First-principles data

SnGeSi6 (Pmm2), shear strain of +3% between the [010] and [001] directions
functional: SevenNet-0 (machine-learned potential)
wavenumber of the lowest-lying optical phonon at the Brillouin zone centre (negative if imaginary): 78.67 cm-1

RbK2LaBr6 (R3)
functional: MS0
remark: doubtful
hole effective mass m_h* harmonically averaged over directions: 8.609 m₀

CaAgSeI (R-3m), lattice parameters set to CaAgTeI values
functional: r2SCAN+D3(BJ)
wavenumber of the lowest-lying optical phonon at the Brillouin zone centre (negative if imaginary): 19.49 cm-1

Sn2Ge5Si (P3m1), under uniaxial strain of +3% in the [0001] direction
functional: r2SCAN
average strain perpendicular to the loading direction: -0.406 %